[DFT-r2SCAN] InGaZnO4 (amorphous, quench rate = 3 K/ps), O atom (neighbours Ga at 1.81 Å (which has 4 O), In at 2.13 Å (6 O), In at 2.20 Å (5 O), In at 2.63 Å (5 O); 2.5 Å from the defect) at an O vacancy (charge 0; the missing O was bonded to 2 In and 1 Ga; nearest metals Ga at 1.5 Å, In at 1.8 Å, In at 2.4 Å, Zn at 3.2 Å and Zn at 3.2 Å) (remark: such values missed their lab check; a learned potential made the glass): ¹⁷O C_Q = 3.65 MHz, quadrupole asymmetry parameter η = 0.78